DFT results

The (O_As–O_As) defect complex in gallium monoarsenide (charge state +2, C_2v symmetry) was studied in DFT (r2SCAN), where its mean distance from O to 3 Ga neighbours (for the other of the defect's two O, 64-site cell, one k-point) equals 2.011 Å, its mean distance from O to 3 Ga neighbours (for one of the defect's two O, 64-site cell, one k-point) equals 2.011 Å and its net spin moment equals 0 μB.